First-principles data

At the r2SCAN+rVV10 level, the reaction O-H* + SiH2Cl2 → O-SiH2Cl* + HCl (first ligand exchange) on chlorinated α-Al2O3(0001) (5.1 nm⁻² terminal Cl, 5.1 nm⁻² bridging OH) (simulation cell of area 1.37 nm²) shows a zero-point energy correction to the activation barrier from the adsorbed state of -0.02 eV, a zero-point energy correction to the transition-state energy relative to the separated reactants of 0.01 eV, a ΔZPE of adsorption prior to reaction of 0.02 eV and a change in zero-point energy from isolated reactants to isolated products of -0.10 eV.

At the r2SCAN+rVV10 level, the etch step F2(g) → F (on the site's neighbour Si) + F (on the site's own Si), with the surface's Si-Si parted (the first reaction of F2 near the Si-Si back bond of (*Si)(*SiF)2SiF) on F-terminated Si(110) (one F per surface Si atom) (in-plane cell area of 1.25 nm²) shows a ZPE correction to the activation energy from the adsorbed state of -0.03 eV, a ZPE correction to the transition-state energy relative to the separated reactants of -0.01 eV, a zero-point vibrational energy (ZPVE) correction to the pre-reaction adsorption energy of 0.02 eV and a ZPE(product) − ZPE(separated reactants) of 0.09 eV.

At the r2SCAN+rVV10 level, the reaction AsHC(CH3)3* → AsH* + H* + CH2C(CH3)2(g) (β-hydride elimination; the group's β H atom goes to a surface Ga atom that is two bonds from its site) at a threefold atom at the trench's edge and the dimer atom that it bears (Ga-AsHC(CH3)3 and As-H) on otherwise clean GaAs(001)-β2(2×4) (2.55 nm² cell) (remark: the reference surface relaxed to a lower form) shows an E_ZPE(TS) − E_ZPE(initial state) of -0.18 eV and a ZPE(separated products) − ZPE(initial state) of -0.20 eV.

According to r2SCAN+rVV10, the etch step (*Ge)(*GeCl)(*Si)SiCl → (*Ge)(*Si)SiCl2 + *Ge (Cl moving from its neighbour; once the site has reacted with 1 Cl2) on unpassivated Si0.5Ge0.5(100), p(2×2) buckled-dimer reconstruction (in-plane cell area of 1.22 nm²) (remark: one random arrangement of the alloy) has a ΔE_ZPE‡ of -0.02 eV and a zero-point correction to the reaction energy of -0.02 eV.

According to r2SCAN+rVV10, the reaction CH3* + H* → CH4(g) (recombinative desorption) at two bonded surface atoms (Ga-CH3 and N-H) on otherwise clean GaN(10-10) containing one Sc in the nearest equivalent top site not bonded to the site (surface supercell of 1.32 nm²) has an E_ZPE(TS) − E_ZPE(initial state) of -0.15 eV and a ZPE(separated products) − ZPE(initial state) of -0.07 eV.

At the r2SCAN+rVV10 level, the reaction I* + H* → HI(g) (recombinative desorption) at the two atoms of one dimer (Ge-I and Sn-H) on clean Ge(001)-(2×1) apart from the reaction site (surface supercell of 2.56 nm²) shows an E_ZPE(TS) − E_ZPE(initial state) of -0.04 eV and a ZPE(separated products) − ZPE(initial state) of -0.05 eV.

According to r2SCAN+rVV10, the reaction WCl5 → WCl4* + Cl* (dissociative adsorption) on bare Re(0001) (1.05 nm² cell) has a zero-point energy correction to the activation energy from the adsorbed state of 0.00 eV, a zero-point energy correction to the transition-state energy relative to the separated reactants of 0.02 eV, a zero-point vibrational energy (ZPVE) correction to the adsorption energy of the reactant before it reacts of 0.02 eV and a ZPE contribution to the overall reaction energy, from the separated reactants to the product of 0.02 eV.

According to r2SCAN+rVV10, the reaction WF6 → WF5* + F* (dissociative adsorption) on clean Au(111) (surface supercell of 1.16 nm²) has a zero-point energy correction to the activation energy from the adsorbed state of -0.02 eV, a zero-point energy correction to the transition-state energy relative to the separated reactants of -0.03 eV and a zero-point vibrational energy (ZPVE) correction to the adsorption energy of the reactant before it reacts of -0.01 eV.

At the r2SCAN+rVV10 level, the etch step *GaCl2 + HCl(g) → *GaCl2-Cl + H (on 1 P), where Cl is shared with Ga (HCl splitting its H-Cl bond; once the site has reacted with 2 HCl) on bare GaP(110) (1.25 nm² cell) shows a zero-point correction to the activation barrier (from an intermediate) of -0.02 eV, a zero-point energy correction to the transition-state energy, relative to the separated reactants of -0.04 eV, a ΔZPE_ads (before reaction) of 0.05 eV and a ZPE(product) − ZPE(separated reactants) of 0.07 eV.

According to r2SCAN+rVV10, the etch step (*Ge)3Ge(CH3) + H2O(g) → (*Ge)2Ge(CH3)(OH) + *GeH (H2O breaking the Ge-Ge back bond) on H-terminated Ge(111) (one H per surface Ge atom) (in-plane cell area of 1.25 nm²) has a ZPE correction to the activation energy from the adsorbed state of -0.06 eV, a ZPE correction to the transition-state energy relative to the separated reactants of -0.04 eV, a zero-point vibrational energy (ZPVE) correction to the pre-reaction adsorption energy of 0.02 eV and a ZPE(product) − ZPE(separated reactants) of 0.01 eV.

At the r2SCAN+rVV10 level, the reaction AsH3(g) + CH3* → AsH2* + CH4(g) (exchange with a surface group; the molecule's H atom bonds to the surface group's C atom, and the rest of the molecule stays on the surface) at a surface In atom on otherwise clean InAs(110) (a neighbouring As bears H, 1.57 nm² cell) shows a zero-point energy correction to the activation energy from the adsorbed state of -0.07 eV, a zero-point energy correction to the transition-state energy relative to the separated reactants of -0.02 eV, a zero-point vibrational energy (ZPVE) correction to the adsorption energy of the reactant before it reacts of 0.05 eV and a zero-point vibrational energy (ZPVE) correction to the reaction energy between separated reactants and separated products of 0.07 eV.

According to r2SCAN+rVV10, the reaction C3H8(g) → CH(CH3)2* + H* (dissociative adsorption; CH(CH3)2 goes to the Ga atom and H to the N atom) at two bonded surface atoms (bare Ga and bare N) on clean GaN(11-20) surface (simulation cell of area 1.14 nm²) has a zero-point energy correction to the activation barrier from the adsorbed state of -0.13 eV, a zero-point energy correction to the transition-state energy relative to the separated reactants of -0.11 eV, a ΔZPE of adsorption prior to reaction of 0.02 eV and a ΔZPE_rxn (separated reactants → product) of 0.01 eV.

According to r2SCAN+rVV10, the ligand transfer F* + B(CH3)3 → CH3* + BF(CH3)2, which hands CH3 to the added Al atom (originally bonded to 5 F) on α-AlF3(01-12) carrying one AlF3 adspecies (cell area 1.92 nm²) (remark: the saddle covers only a later part of the step) has a zero-point correction to the activation barrier from the adsorbed state of -0.03 eV and a zero-point energy correction to the transition-state energy, relative to the separated reactants of 0.05 eV.

According to r2SCAN+rVV10, the reaction BH2* → BH* + H* (decomposition of an adsorbed fragment; the group's H moves to a surface C atom that is bonded to its site) at two bonded surface atoms (C-BH2 and bare C) on diamond(110) with H covering the rest of the surface (simulation cell of area 1.07 nm²) (remark: other bonds change too; the surface rearranged as it relaxed) has a zero-point correction to the reaction barrier of -0.07 eV and a zero-point correction to the reaction energy of 0.06 eV.

At the r2SCAN+rVV10 level, the reaction O-H* + SiH(NMe2)3 → O-SiH(NMe2)2* + HNMe2 (first ligand exchange) on hydroxylated wz-ZnO ((10-10)) with surface densities of 3.0 terminal OH, 3.0 bridging OH and 3.0 H2O per nm² (surface supercell of 1.34 nm²) shows a zero-point energy correction to the activation energy from the adsorbed state of -0.10 eV, a zero-point energy correction to the transition-state energy relative to the separated reactants of -0.09 eV, a zero-point vibrational energy (ZPVE) correction to the adsorption energy of the reactant before it reacts of 0.01 eV and a zero-point vibrational energy (ZPVE) correction to the reaction energy between separated reactants and separated products of 0.05 eV.

According to r2SCAN+rVV10, the reaction O-Cu(acac)* + H2O → O-Cu(OH)* + Hacac (co-reactant's ligand exchange; following O-H* + Cu(acac)2 → O-Cu(acac)* + Hacac; the grafted Cu is bonded to one O of the surface) on α-cristobalite SiO2(101) surface with a single-silanol density of 4.9 nm⁻² (surface supercell of 1.63 nm²) (remark: the saddle may be that of another motion) has a zero-point energy correction to the activation energy from the adsorbed state of -0.05 eV and a zero-point energy correction to the transition-state energy relative to the separated reactants of 0.08 eV.